HSE06 (relaxed in HSE06) predicts that interstitial H in amorphous InGaZnO4 (cooled at 270 K/ps) (168-atom sample no. 5, Fermi level at the conduction band minimum, against ½H2) (remark: a learned potential made the glass; not checked against measurements) has a site-minimum formation energy, charge +1 of -0.96 eV and a formation energy E_f at the most favorable site for charge -1, with the -1 state restricted to the hydride of 0.21 eV.